We ran DFT (PBEsol) on ordered Cd₀.₅Zn₀.₅S (space group P4̄m2) ((001) in-plane biaxial strain of +1.5%) and found that its static dielectric constant ε0 is 10.

When ordered Ga₀.₂Al₀.₈P₀.₂As₀.₈ (space group R3m) (+2% biaxial (0001) strain at constant perpendicular cell length) is calculated with DFT (r2SCAN), the static dielectric constant ε0 is 11.

We ran DFT (PBE) on ordered Mg₀.₅Zn₀.₅O (space group P4/mmm) ((100) in-plane biaxial strain of -0.75%) and found that its static dielectric constant ε0 is 17.

When AlN (space group P6₃/mmc) (initialized in the NiAs-type phase) is calculated with DFT (PBE) (remark: doubtful), the static dielectric constant ε0 is 19. When AlN (wurtzite, P63mc) is measured, the static permittivity is 8.8.

When Mg₂ZnO₃ (space group C2/m) ((001) in-plane biaxial strain of -3%) is calculated with DFT (PBEsol), the static dielectric constant ε0 is 13.

When Na₂PdC₂ (space group P3̄m1) ((0001) in-plane biaxial strain of +2.4%) is calculated with DFT (PBEsol) (remark: doubtful), the static dielectric constant ε0 is 13.

When CdZn3S4 (space group Pm) is calculated with DFT (PBEsol), the static dielectric constant ε0 is 9.

When tetragonal PbTiO3 (space group P4mm) is calculated with DFT (r2SCAN), the static dielectric constant ε0 is 40. As measured, it has a static permittivity of 190 (perovskite, practical ceramic, possibly modified).

When β-Si3N4 (space group P63/m) (-0.8% biaxial strain in the (0001) plane) is calculated with DFT (PBEsol), the static dielectric constant ε0 is 8. In experiments on unstrained Si3N4 (P63/m), the static permittivity is 7.9 (ceramic, hot-pressed, at 10 GHz).

We ran DFT (PBEsol) on SrCaAsI (space group Pmm2) (remark: doubtful) and found that its static dielectric constant ε0 is 9.

When CdIn₂Te₄ (space group I4̄) (keeping the CdGa₂Te₄ lattice) is calculated with DFT-LDA (remark: doubtful), the static dielectric constant ε0 is 15.

When CdBe₄SSe₄ (space group Imm2) is calculated with DFT (PBEsol), the static dielectric constant ε0 is 9.